DFT results

We ran HSE06 (relaxed in HSE06) on one Cl atom replacing one O atom in a-InGaZnO<sub>4</sub> at a reduced density of 4.75 g/cm³ (at an O site originally bonded to Zn at 1.95 Å, Zn at 2.00 Å, Zn at 2.05 Å, In at 2.06 Å) (remark: a learned potential made the glass; not checked against measurements; one site in one model; includes a lasting rearrangement of the glass) and found that its ΔE<sub>rxn</sub> of O vacancy filling (½Cl<sub>2</sub> reference, charge 0 → +1, E<sub>F</sub> = E<sub>C</sub>, negative when favored) is -1.76 eV and its ΔE<sub>rxn</sub> of O vacancy filling (½Cl<sub>2</sub> reference, charge +2 → +1, E<sub>F</sub> = E<sub>C</sub>, negative when favored) is -2.18 eV.